Q: What does r²SCAN+rVV10 give for amorphous Si90B10 oxynitride with 27% N (remark: a learned potential made the glass)?
A: The mass density (ρ) is 2.406 g/cm^3, the Young's modulus (Y) is 94.2 GPa, the average cation coordination is 3.86, the average bond length d_avg is 1.642 Å and the formation energy relative to the pure elements is -2.32 eV per atom.